First-principles data

Calculations on Fe$_{5}$Al$_{2}$B [I4/mcm, tetragonal] with r2SCAN yield a maximum on-site magnetic moment of 2.49 Bohr magnetons, a magnetic polarization J of 1.49 T, a magnitude of the spin polarisation P at the Fermi energy of 42 % and an E(lowest non-FM order) − E(FM) of 42 meV per magnetic atom.

With r2SCAN, we obtain for La2IrGa [P21/m] a spin polarization of the current (negative for minority spin) of 0.00 %, a minimum directional plasma frequency of 2.72 eV, a plasma frequency maximized over polarization directions of 3.90 eV, a ρλ product of 18.4 10⁻¹⁶ Ω m², a resistivity times electron mean free path along the axis where the product is smallest of 13.5 10⁻¹⁶ Ω m² and a product of bulk resistivity and mean free path along the least favourable axis of 23.7 10⁻¹⁶ Ω m².